Calculations on trigonal CoGe2 (space group P-3m1, trigonal) with PET-OMat-S (machine-learned potential) yield a formation energy per atom of 0.07 eV/atom.
With PET-OMat-S (machine-learned potential), we obtain for monoclinic Ti4Pt3CoSi8 (space group Pm, monoclinic) a formation energy per atom of -0.50 eV/atom.
With DFT (r2SCAN), we obtain for cubic Mg2ZrSnO6 (space group Fm-3m, cubic) a formation energy per atom of -2.25 eV/atom.
Calculations on tetragonal Sr2SnRuO6 (space group I4/m, tetragonal) with DFT (r2SCAN) yield a formation energy per atom of -2.25 eV/atom.
Calculations on trigonal ordered MoS1.5Se0.5 (space group P3m1, trigonal) with rVV10 yield a formation energy per atom of -0.87 eV/atom.
Calculations on monoclinic Nb2TiRuO8 (space group P2/m, monoclinic) with DFT-LDA (remark: doubtful: it includes the strain energy of another functional's geometry) yield a formation energy per atom of -2.68 eV/atom.
Calculations on tetragonal LiBeAs (space group P4/nmm, tetragonal) with SevenNet-l3i5 (machine-learned potential) yield a formation energy per atom of -0.50 eV/atom.
Calculations on LiNbNCl (space group P-6m2) with PET-OMat-S (machine-learned potential) yield a formation energy per atom of -0.79 eV/atom.
Calculations on monoclinic ordered Ga0.2Al0.8P (space group Cm, monoclinic) with WC (remark: doubtful: it includes the strain energy of another functional's geometry) yield a formation energy per atom of -0.56 eV/atom.
With MACE-MPA-0 (machine-learned potential), we obtain for trigonal RuCoNiSi6 (space group P3m1, trigonal) a formation energy per atom of -0.39 eV/atom.
With DFT-LDA, we obtain for rhombohedral BiSbSTe2 (space group R3m, rhombohedral) (remark: doubtful: it includes the strain energy of another functional's geometry) a formation energy per atom of -0.25 eV/atom.
Calculations on CdHgBe3Se5 (space group Imm2) with PET-MAD-S 1.6 (machine-learned potential) yield a formation energy per atom of -0.71 eV/atom.
With PET-OMAD-S (machine-learned potential), we obtain for hexagonal Ir2GaAs (space group P-6m2, hexagonal) a formation energy per atom of -0.17 eV/atom.
Calculations on h-BN (space group P6_3/mmc, hexagonal) with SevenNet-0 (machine-learned potential) (remark: doubtful: it includes the strain energy of another functional's geometry) yield a formation energy per atom of -1.33 eV/atom. Measurements on it find a formation enthalpy of -59.97 kcal/mol (hexagonal, 298 K, fluorine combustion calorimetry).
With PBE+D3(BJ), we obtain for SbAl2P3 (space group P3m1) (remark: doubtful: it includes the strain energy of another functional's geometry) a formation energy per atom of -0.16 eV/atom.
With MACE-MPA-0 (machine-learned potential), we obtain for trigonal ordered TiS1.5Se0.5 (space group P3m1, trigonal) (remark: doubtful: it includes the strain energy of another functional's geometry) a formation energy per atom of -1.22 eV/atom.